Formula, Space group, System, Method, Result
cubic Mg3ZnO4, P-43m, "Cu dopant on a Zn site, site fraction 1/4", revTPSS, net spin moment of the cell 1 μB; largest spin moment on one atom 0.615 μB
hexagonal Ba2Sr3InGa5, P-6m2, "neutral Ba monovacancy, supercell of 33 atoms", r2SCAN+SOC, density of states within about 0.4 eV of the Fermi level 0.614 states/eV per atom